Relaxed structures from a DFT study of the gas-phase ligand exchange CuI + AlH(CH3)2 → CuH + Al(CH3)2I

They can include metastable forms and fragments. Learned potentials proposed many of the starting structures.

An intermediate (1 Al, 2 C, 1 Cu, 7 H and 1 I atoms, singlet), relaxed in ωB97X-D3(BJ):
12
pbc="F F F"
Cu -1.282 -1.368 -1.886
I -1.22 -2.59 0.251
Al -0.106 -0.096 -0.175
C 1.824 -0.337 -0.099
H 2.158 -1.167 -0.743
H 2.152 -0.563 0.93
H 2.359 0.573 -0.423
C -1.165 1.171 0.857
H -1.014 1.023 1.94
H -2.243 1.066 0.657
H -0.882 2.213 0.626
H -0.58 0.074 -1.936

The reactants' complex (1 Al, 2 C, 1 Cu, 7 H and 1 I atoms, singlet), relaxed in ωB97X-D3(BJ):
12
pbc="F F F"
Cu -0.566 0.987 1.826
I 1.754 0.608 2.493
Al 0.416 -0.613 0.372
C 1.3 0.014 -1.244
H 1.304 1.115 -1.302
H 0.804 -0.367 -2.154
H 2.35 -0.32 -1.278
C -1.639 0.225 0.302
H -1.837 1.101 -0.337
H -1.61 -0.635 -0.398
H -2.539 0.008 0.905
H 0.262 -2.124 0.815
